With scalar-relativistic PBE0, we obtain for an isolated neutral Co–Pb atom pair (lowest state found, impact parameter b = 0, vs. E<sub>cm</sub>) (remark: not checked against measurements) a distance of closest approach at 300 eV of 0.898 angstrom, a distance of closest approach at 1000 eV of 0.664 angstrom and a distance of closest approach at 3000 eV of 0.4862 angstrom.